[vdW-DF2] adsorbed triethylgallium on an adsorbate-free Pd(111) surface, associative (non-dissociative) adsorption at 0.95 nm⁻² (remark: the same calculation in r2SCAN+rVV10 missed its lab check; at best metastable, as a reacted form is lower in r2SCAN+rVV10): E_slab+ads − E_slab − E_ads,free = -0.93 eV